Calculated properties

Compound, System, Method, Remark, "E_bind(H) referenced to H interstitial 2.3 Å deep in a-SiO2, EF = EV of Si, positive for binding [eV]", "H passivation (binding) energy vs. interstitial H at 2.3 Å depth in amorphous SiO2, EF − EV = Eg/2 in Si, positive if bound [eV]"
near-interface O vacancy with incorporated H in the SiO2/Si(001) stack, 0.3 Å from interface 1 on the Si side, r2SCAN, one site in one model; not checked against measurements, 0.72, 0.58